Calculations on Ni3CoSn3 in Cm with DFT (PBEsol) yield a ρ of 8.951 g/cc, an avg. NN distance r_NN of 2.452 Å, a lattice parameter a of 11.91 Å, a cell length b of 3.968 Å, a unit-cell edge length c of 4.956 Å and a lattice parameter β (conventional cell) of 110.5 °. With DFT (r2SCAN), we obtain for CdBe7S5Se3 in P3m1, No. 156 a ρ of 3.558 g/cc, an avg. NN distance r_NN of 2.162 Å, a lattice parameter a of 3.594 Å, a unit-cell edge length c of 23.89 Å and a ⟨d⟩ from the Be site to its 4 NNs of 2.185 Å. With HSE06+D3, we obtain for C24H15F6O8NS8 in P-1, No. 2 a ρ of 2.048 g/cc, an avg. NN distance r_NN of 1.319 Å, a lattice parameter a of 7.450 Å, a cell length b of 9.579 Å, a unit-cell edge length c of 10.32 Å and a ⟨d⟩ from the N site to its 6 NNs of 1.813 Å. With DFT (r2SCAN), we obtain for Sc2IrRuCo4C2 in I4/mmm, No. 139 a ρ of 8.788 g/cc, an avg. NN distance r_NN of 2.116 Å, a lattice parameter a of 5.485 Å, a unit-cell edge length c of 8.077 Å and a ⟨d⟩ from the Ir site to its 2 NNs of 2.035 Å. With DFT (r2SCAN), we obtain for Zr2CrAg in P4/mmm, No. 123 a ρ of 7.662 g/cc, an avg. NN distance r_NN of 2.828 Å, a lattice parameter a of 3.230 Å, a unit-cell edge length c of 7.111 Å and a ⟨d⟩ from the Cr site to its 8 NNs of 2.755 Å. Calculations on Mg2GeSe4 in Fd-3m (-0.75% biaxial strain in the (001) plane) with DFT (r2SCAN) yield a ρ of 4.540 g/cc, an avg. NN distance r_NN of 2.483 Å, a d_min(Mg–first shell) of 2.676 Å, a longest Mg–neighbour distance in the first coordination sphere of 2.694 Å and a strain perpendicular to the (001) plane of 0.812 %. With DFT (r2SCAN), we obtain for NaCu2LaP2 in P-3m1, No. 164 a ρ of 5.115 g/cc, an avg. NN distance r_NN of 2.575 Å, a lattice parameter a of 4.057 Å, a unit-cell edge length c of 7.993 Å and a ⟨d⟩ from the Cu site to its 7 NNs of 2.748 Å. With DFT (PBEsol), we obtain for YMgAl4 in F-43m, No. 216 a ρ of 3.171 g/cc, an avg. NN distance r_NN of 2.893 Å, a lattice parameter a of 7.738 Å and a ⟨d⟩ from the Y site to its 16 NNs of 3.244 Å. When YMgAl4 (MgZn2 type, P63/mmc) is measured, the density is 3.48 g/cm³ (X-ray density, X-ray diffraction). With DFT (r2SCAN), we obtain for MgZr3Ir2NiZn2 in Amm2, No. 38 a ρ of 9.451 g/cc, an avg. NN distance r_NN of 2.595 Å, a lattice parameter a of 3.451 Å, a cell length b of 12.52 Å, a unit-cell edge length c of 7.090 Å and a ⟨d⟩ from the Zn site to its 2 NNs of 2.448 Å. Calculations on TaPd in Pm-3m with DFT (r2SCAN) yield a ρ of 14.42 g/cc, an avg. NN distance r_NN of 2.780 Å, a lattice parameter a of 3.210 Å and a shortest interatomic distance involving Pd of 2.780 Å. Calculations on V2Al in I4/mmm, No. 139 with DFT (r2SCAN) yield a ρ of 5.089 g/cc, an avg. NN distance r_NN of 2.563 Å, a lattice parameter a of 3.109 Å, a unit-cell edge length c of 8.700 Å and a ⟨d⟩ from the V site to its 10 NNs of 2.667 Å. Calculations on ordered In0.2Ga0.8Sb in Imm2, No. 44 with DFT (r2SCAN) yield a ρ of 5.543 g/cc, an avg. NN distance r_NN of 2.671 Å, a lattice parameter a of 4.396 Å, a cell length b of 21.99 Å, a unit-cell edge length c of 6.214 Å and a ⟨d⟩ from the Ga site to its 4 NNs of 2.665 Å. Calculations on PtHg5 in P-62m with DFT (PBEsol) yield a ρ of 16.44 g/cc, an avg. NN distance r_NN of 2.955 Å, a lattice parameter a of 5.176 Å, a unit-cell edge length c of 5.215 Å and a ⟨d⟩ from the Hg site to its 12 NNs of 3.060 Å. Calculations on B20 manganese monosilicide (+1% strain applied along the [001] axis) with DFT (PBEsol) yield a ρ of 6.085 g/cc, an avg. NN distance r_NN of 2.271 Å, a d_min(Mn–first shell) of 2.271 Å, a longest Mn–neighbour distance in the first coordination sphere of 2.769 Å and a strain averaged over the two transverse directions of -0.224 %. Experiment gives unstrained MnSi (P213) a density of 5.82 g/cm³. Calculations on TiMoSi2C4 in P3m1, No. 156 with DFT (PBEsol) yield a ρ of 4.464 g/cc, an avg. NN distance r_NN of 1.926 Å, a lattice parameter a of 3.153 Å, a unit-cell edge length c of 21.43 Å and a ⟨d⟩ from the Ti site to its 4 NNs of 2.000 Å. Calculations on Pb2CdS3 in Immm, No. 71 with DFT (r2SCAN) yield a ρ of 7.025 g/cc, an avg. NN distance r_NN of 2.806 Å, a lattice parameter a of 4.058 Å, a cell length b of 5.896 Å, a unit-cell edge length c of 12.31 Å and a ⟨d⟩ from the Cd site to its 6 NNs of 2.802 Å. Calculations on RbZn2Br5 in C2, No. 5 with hybrid DFT (HSE06) yield a ρ of 3.614 g/cc, an avg. NN distance r_NN of 2.547 Å, a lattice parameter a of 12.03 Å, a cell length b of 5.840 Å, a unit-cell edge length c of 8.105 Å and a lattice parameter β (conventional cell) of 96.17 °. With DFT (PBEsol), we obtain for Co3Cu in P-6m2, No. 187 a ρ of 9.419 g/cc, an avg. NN distance r_NN of 2.425 Å, a lattice parameter a of 2.461 Å, a unit-cell edge length c of 8.079 Å and a ⟨d⟩ from the Cu site to its 12 NNs of 2.494 Å. Calculations on BaGaO3 in Pm-3m, No. 221 with DFT (r2SCAN) (remark: doubtful: two programs disagree under PBEsol) yield a ρ of 6.591 g/cc. Calculations on Ge2SiC2 in Ima2 with DFT (r2SCAN) yield a ρ of 4.937 g/cc, an avg. NN distance r_NN of 1.842 Å, a lattice parameter a of 2.587 Å, a cell length b of 5.420 Å, a unit-cell edge length c of 18.94 Å and a ⟨d⟩ from the Si site to its 3 NNs of 2.321 Å. With r²SCAN+rVV10, we obtain for Si2BiO3 in Cmcm a ρ of 4.740 g/cc, an avg. NN distance r_NN of 1.769 Å, a lattice parameter a of 9.543 Å, a cell length b of 11.23 Å, a unit-cell edge length c of 4.095 Å and an average distance from the Si site to its first coordination shell of 1.567 Å. With DFT (PBEsol), we obtain for Gd4Fe3CoSi4 in I-42m a ρ of 7.739 g/cc, an avg. NN distance r_NN of 2.495 Å, a lattice parameter a of 5.613 Å, a unit-cell edge length c of 13.18 Å and a ⟨d⟩ from the Co site to its 4 NNs of 2.311 Å. With DFT (r2SCAN), we obtain for Cs2RbRhO6 in Fm-3m (-1% biaxial strain in the (001) plane) a ρ of 4.848 g/cc, an avg. NN distance r_NN of 2.210 Å, a d_min(Rb–first shell) of 2.681 Å, a longest Rb–neighbour distance in the first coordination sphere of 2.737 Å and a strain perpendicular to the (001) plane of 0.376 %. Calculations on MgNbO3 in Cmcm, No. 63 with DFT (r2SCAN) yield a ρ of 3.595 g/cc, an avg. NN distance r_NN of 1.912 Å, a lattice parameter a of 5.752 Å, a cell length b of 9.984 Å, a unit-cell edge length c of 5.316 Å and an average distance from the Nb site to its first coordination shell of 1.774 Å.